ordered Ga0.875Al0.125As [F-43m], Ge incorporated on the Al sublattice (GeAl), an ordered alloy, in the growth that favours it most, with chemical potentials relative to the elements of -0.05 eV for Ge and -1.18 eV for Al | r²SCAN with HSE06 band edges + a hydrogenic model with r²SCAN's band mass (remark: not checked against measurements) | formation energy with Fermi level at valence band top (charge 0): 1.06 eV